Computed values

orthorhombic CaZrO$_{3}$(010)/monoclinic Y$_{2}$MoO$_{6}$(100) interface
functional: r2SCAN+rVV10
work of separation W$_{sep}$: 1.76 J m-2
shortest nearest-neighbor distance across the interface: 2.28 Å
interface dipole (ID): -0.390 eV

cubic SrS(100)/cubic PbSe(100) interface
functional: r2SCAN+rVV10
work of separation W$_{sep}$: 0.898 J m-2
shortest nearest-neighbor distance across the interface: 3.04 Å
interface dipole (ID): -1.02 eV

AlCa on HfSiO$_{4}$
functional: r2SCAN with HSE06 band edges
remark: a learned potential made the glass; doubtful
Φ$_{Bp}$: 5.31 eV

PtSTe/PtSeS vdW heterojunction
functional: r2SCAN+rVV10
binding energy per unit area: 15.8 meV/Å²
interfacial distance: 3.50 Å
interfacial dipole shift: -0.415 eV

tetragonal SnF$_{4}$(001) deposited on cubic Ge(100)
functional: r2SCAN+rVV10 with HSE06 band edges
VBM of SnF$_{4}$ relative to Ge: -6.03 eV
CBM of SnF$_{4}$ relative to Ge: -1.15 eV

L12 LuAl$_{3}$
functional: r2SCAN
ΔE$_{f}$: -0.4 eV per atom

tetragonal NaSr$_{2}$CuTi$_{2}$Ta$_{2}$O$_{12}$ (space group P4$_{2}$/n)
functional: r2SCAN
shear modulus: 109 GPa
Young's modulus: 269 GPa

Ge/Si0.59375Ge0.40625 on Si0.5Ge0.5(001)
functional: HSE06 with spin–orbit coupling
CBM of Si$_{0.59375}$Ge$_{0.40625}$ relative to Ge: -0.337 eV
VBM of Ge relative to Si$_{0.59375}$Ge$_{0.40625}$: 0.581 eV
calculated E$_{g}$(Ge): 0.681 eV
calculated E$_{g}$(Si$_{0.59375}$Ge$_{0.40625}$): 0.924 eV

tetragonal SnO$_{2}$(101) deposited on monoclinic ZrO$_{2}$(110)
functional: r2SCAN+rVV10 with HSE06 band edges
VBM of SnO$_{2}$ relative to ZrO$_{2}$: -0.178 eV
CBM of SnO$_{2}$ relative to ZrO$_{2}$: -2.53 eV

rock-salt KF(100)/spinel MgSc$_{2}$S$_{4}$(100) interface
functional: r2SCAN+rVV10
work of separation W$_{sep}$: 0.445 J m-2
shortest nearest-neighbor distance across the interface: 1.95 Å
interface dipole (ID): -2.63 eV

cubic MgAl$_{2}$Te$_{4}$ (space group Fd-3m)
functional: r2SCAN+rVV10
density ρ: 4.87 g/cm3
energy above the convex hull of competing phases: 78 meV atom⁻¹
cohesive energy (E$_{coh}$): 3.37 eV per atom

trigonal BeF$_{2}$(10-11)/tetragonal SnO$_{2}$(100) interface
functional: r2SCAN+rVV10
work of separation W$_{sep}$: 1.13 J m-2
shortest nearest-neighbor distance across the interface: 1.62 Å
interface dipole (ID): 0.982 eV

cubic RbCl(100) deposited on orthorhombic Si$_{2}$CN$_{4}$(100), coincidence cell 2
functional: r2SCAN+rVV10 with HSE06 band edges
VBM of RbCl relative to Si$_{2}$CN$_{4}$: -1.13 eV
CBM of RbCl relative to Si$_{2}$CN$_{4}$: -0.611 eV

hexagonal AlN(11-20)/SiO$_{2}$(101) (P4$_{1}$2$_{1}$2) interface, coincidence cell 2
functional: r2SCAN+rVV10
work of separation W$_{sep}$: 1.71 J m-2
shortest nearest-neighbor distance across the interface: 1.72 Å
interface dipole (ID): 0.486 eV

rhombohedral LaAlO$_{3}$(11-20) contacted by cementite-type Cr$_{3}$C(011)
functional: r2SCAN+rVV10 with HSE06 band edges
remark: this method failed a lab check: a barrier's change between two metals on one substrate
Φ$_{Bn}$: 0.723 eV
Φ$_{Bp}$: 4.52 eV

Fm-3m MgO(100) on I4/mmm Ca4P2O(001), fit 2
functional: r2SCAN+rVV10 with HSE06 band edges
VBM of MgO relative to Ca$_{4}$P$_{2}$O: -2.56 eV
CBM of MgO relative to Ca$_{4}$P$_{2}$O: 2.10 eV